Computed values

Q: What does DD-PBE0 on HSE06 geometries give for the Sc_Ga-Fe_Ga complex in wurtzite gallium mononitride [P6₃mc, hexagonal] (charge 0, spin 5/2, about C1 symmetry, nucleus: Ga with 4 N at 1.93 to 1.96 Å, 3.24 Å from the atom with the most spin)?
A: The ⁶⁹Ga quadrupole coupling constant is 4.49 MHz and the ∫(ρ↑ − ρ↓) dV over the atom's Voronoi cell is 0.011 electrons.